r2SCAN gives MgZn7O8 (P3m1) a crystal density of 5.36 g/cm^3, a signed distance to the hull of all other phases (positive above) of 12 meV/atom and an atomisation energy per atom of 3.96 eV per atom.